{"compound": "V_O in low-density a-InGaZnO₄ (5.53 g/cm³)", "system": "168-atom model no. 4", "method": "HSE06 (relaxed in HSE06) + transition-state theory with r2SCAN prefactors", "remark": "a learned potential made the glass; not checked against measurements; corrected for the glass's own relaxation", "log10 diffusion coefficient (cm²/s) of the defect with charge +2 at T = 100 °C": -18.3, "log10 diffusion coefficient (cm²/s) of the defect with charge +2 at T = 200 °C": -14.6, "log10 diffusion coefficient (cm²/s) of the defect with charge +2 at T = 300 °C": -12.2, "log10 diffusion coefficient (cm²/s) of the defect with charge +2 at T = 400 °C": -10.5}